{"formula": "Ga₂PtFe", "sg": "P4/mmm, tetragonal", "xc": "GGA-PBE", "Fermi velocity averaged over the Fermi surface [10⁵ m/s]": 4.950}
{"formula": "Sc₇La", "sg": "P6̄m2, hexagonal", "xc": "PET-OMat-S (machine-learned potential)", "VRH shear modulus G [GPa]": 22.58, "VRH Young's modulus [GPa]": 58.31, "Γ-point frequency of the computational cell's topmost phonon branch [1/cm]": 193.6, "Poisson's ratio (Voigt–Reuss–Hill average)": 0.291, "longitudinal wave velocity of the polycrystalline aggregate [km/s]": 4.609, "transverse wave speed cT in a polycrystalline solid [km/s]": 2.502}